DFT-r2SCAN gives Cu₂ZnSnS₂Se₂ (C2) an average distance from the Zn site to its 4 nearest neighbors of 2.411 Å. DFT-HSE06 gives BeZn4Se2Te3 (Cm) an average distance from the Zn site to its 4 nearest neighbors of 2.574 Å.